r2SCAN run on Zr₂Cu₂GeSi (Cmcm) finished: total magnetic moment per atom = 0.0 μB per atom